DFT results

Formula	Symmetry	Method	Remark	Result
Au4Cu2La	Cmcm	r²SCAN	-	density 13.55 g/cm³; energy above competing phases 36 meV/atom; cohesive energy 4.08 eV/atom; states at Fermi level 0.42 per eV per atom
MgN2Zr	I41/amd	the RPA on formation and cohesion (on r2SCAN's orbitals)	from hcp Zr	formation energy by the RPA -1.53 eV per atom
K2TiTe3	Cmc21	r2SCANh	-	theoretical band gap 1.30 eV
GeO6RuTi	Pc	r²SCAN	-	volume 10.0 Å³/atom
AuSb5Ti3	P-421m	r2SCAN+rVV10	-	energy of formation -0.39 eV/atom
NbNi3Se5	P3m1	r2SCAN+rVV10	-	theoretical band gap 0.00 eV
MoN5Ti3	P-1	r²SCAN	-	density 5.59 g/cm³; cohesive energy 6.31 eV/atom; states at Fermi level 0.189 per eV per atom
Al2MoO5	P21/c	r²SCAN	-	density 5.07 g/cm³; energy above competing phases 37 meV/atom; cohesive energy 6.20 eV/atom; states at Fermi level 0.05 per eV per atom
SiTi2Zn3	Pmma	r²SCAN	the magnetic order is undecided	net moment 0.00 μB/atom
Re4MnAlB2	P-6m2	r²SCAN	-	density 14.01 g/cm³; energy above competing phases 274 meV/atom; cohesive energy 6.23 eV/atom; states at Fermi level 0.55 per eV per atom
La2MnNiO6	R-3	r2SCAN+U	-	volume 12.2 Å³/atom
Mg2MoO5	C2/c	r²SCAN	-	volume 10.9 Å³/atom